Calculated properties

| Formula | Symmetry | Functional | Remark | Result |
|---|---|---|---|---|
| Sr$_{11}$CaGdBi$_{11}$Cu$_{12}$S$_{36}$ | Pm, monoclinic | r2SCAN | the magnetic order is undecided | max. atomic moment 6.95 Bohr magnetons; magnetisation μ$_{0M}$ 0.05 T; energy advantage of parallel spin alignment over the best alternative arrangement 0.0 meV per magnetic atom |
| Sr$_{6}$In$_{2}$NF | I4/mmm, tetragonal | r2SCAN | - | max. atomic moment 0.22 Bohr magnetons; magnetisation μ$_{0M}$ 0.00 T; absolute value of the spin polarization at E$_{F}$ 0.00 %; energy advantage of parallel spin alignment over the best alternative arrangement -7 meV per magnetic atom |